Q: What does PBEsol give for the (100) surface of Sc5Ge2Te2 in Cmce?
A: The work function φ is 3.77 eV.

Task: estimate the r2SCAN result for the (190) surface of Y2AlH2 in Cmcm.
Answer: work function φ 3.22 eV

Q: What does r2SCAN give for the (110) surface of SrIrP in P2_13?
A: The work function φ is 2.36 eV.

Task: estimate the r2SCAN result for the (321) surface of V6IrSi in Pm-3.
Answer: work function φ 4.03 eV

Q: What does r2SCAN give for the (311) surface of HfAl2 in Fd-3m?
A: The work function φ is 4.13 eV.

Q: What does r2SCAN give for the (211) surface of V-phase Nb4Ni4Si7 (spin-paired calculation)?
A: The work function φ is 4.57 eV.

Task: estimate the r2SCAN result for the (011) surface of Ho6TlGa2 in Immm.
Answer: work function φ 3.37 eV

Q: What does r2SCAN+rVV10 give for the (312) surface of C16 Zr2Ni in I4/mcm (spin-paired calculation)?
A: The work function φ is 3.84 eV.